At the r²SCAN+rVV10 level, an F atom (bonded to Ta of the surface; one of 4 alike) of reacted SF6 (split into F2S (on Ta) and 4 × F (on Ta)) on bare cubic TaN(100), distorted (coverage 0.65 per nm²) (remark: the thin slab distorts; the surface is metastable, as it has a lower form; other products may be lower) shows a length of the F-Ta bond to the substrate of 1.90 Å and a z coordinate relative to the highest non-hydrogen atom of the slab without adsorbate of 1.4 Å. At the r²SCAN+rVV10 level, an F atom (bonded to Ta; one of 4 alike) of intact adsorbed TaF5 on amorphous Al₂O₃ with a surface OH density of 7.2 nm⁻² (coverage 0.90 per nm²) (remark: one small patch, and a learned potential made the glass; the surface is metastable, as it has a lower form; a bond of the surface opens) shows an internuclear distance of the fluorine-tantalum bond of 1.88 Å and a z coordinate relative to the highest non-hydrogen atom of the slab without adsorbate of 2.0 Å.